r²SCAN gives CdFe2OTe3 (Pmc21) a ρ of 4.76 g/cm3, a formation energy ΔEcp relative to the most competing phases of 201 meV/atom and a cohesive energy of 3.28 eV per atom.

r²SCAN predicts that YRhCdSi (No. 62) (spin-restricted) has a ρ of 7.34 g/cm3, a cohesive energy of 4.61 eV per atom and an electronic density of states at the Fermi level N(EF) of 0.354 per eV per atom.

r2SCAN+rVV10 gives Pd2InSb3 (P21) (no spin) a ρ of 8.39 g/cm3, a cohesive energy of 3.66 eV per atom and an electronic density of states at the Fermi level N(EF) of 0.279 per eV per atom.

r²SCAN predicts that ScTiPt2 (No. 11) has a ρ of 11.57 g/cm3, a formation energy ΔEcp relative to the most competing phases of 34 meV/atom, a cohesive energy of 6.15 eV per atom and an electronic density of states at the Fermi level N(EF) of 0.82 per eV per atom.

r²SCAN predicts that ZrTaB2 (No. 31) (spin-restricted) has a ρ of 9.91 g/cm3, a cohesive energy of 7.31 eV per atom and an electronic density of states at the Fermi level N(EF) of 0.304 per eV per atom.

r²SCAN predicts that CaTiVCoCu (No. 63) has a ρ of 4.45 g/cm3, a formation energy ΔEcp relative to the most competing phases of 161 meV/atom, a cohesive energy of 4.06 eV per atom and an electronic density of states at the Fermi level N(EF) of 0.71 per eV per atom.

r2SCAN+rVV10 predicts that RuIrSe4 (Pnma) has a ρ of 8.90 g/cm3, a formation energy ΔEcp relative to the most competing phases of 41 meV/atom, a cohesive energy of 4.62 eV per atom and an electronic density of states at the Fermi level N(EF) of 0.26 per eV per atom.

r2SCAN+rVV10 gives Mg5SiP2 (No. 5) a ρ of 2.04 g/cm3, a formation energy ΔEcp relative to the most competing phases of 33 meV/atom and a cohesive energy of 3.17 eV per atom.

r2SCAN+rVV10 predicts that YMg3AsP2 (No. 62) has a ρ of 3.12 g/cm3, a formation energy ΔEcp relative to the most competing phases of 85 meV/atom and a cohesive energy of 3.87 eV per atom.

r2SCAN+rVV10 predicts that Cu4PSe8 (No. 13) (spin-restricted) has a ρ of 5.29 g/cm3, a cohesive energy of 3.32 eV per atom and an electronic density of states at the Fermi level N(EF) of 0.511 per eV per atom.

r2SCAN+rVV10 gives SbS2 (No. 4) a ρ of 4.28 g/cm3, a formation energy ΔEcp relative to the most competing phases of 21 meV/atom and a cohesive energy of 3.23 eV per atom.

r2SCAN+rVV10 gives Sb2B3N3Te2Br2 (P321) a ρ of 4.57 g/cm3, a formation energy ΔEcp relative to the most competing phases of 23 meV/atom and a cohesive energy of 4.78 eV per atom.

r²SCAN predicts that Nb4Si3 (No. 63) has a ρ of 6.78 g/cm3, a formation energy ΔEcp relative to the most competing phases of 153 meV/atom, a cohesive energy of 6.22 eV per atom and an electronic density of states at the Fermi level N(EF) of 0.37 per eV per atom.

r²SCAN gives Zr2GeO6 (P2/c) a ρ of 6.00 g/cm3, a formation energy ΔEcp relative to the most competing phases of 40 meV/atom and a cohesive energy of 6.66 eV per atom.

r2SCAN+U gives Fe3WO6 (No. 148) a ρ of 6.50 g/cm3 and a formation energy ΔEcp relative to the most competing phases of 53 meV/atom.

r²SCAN predicts that Ag2HfO3 (No. 8) has a ρ of 8.14 g/cm3, a formation energy ΔEcp relative to the most competing phases of 33 meV/atom and a cohesive energy of 5.38 eV per atom.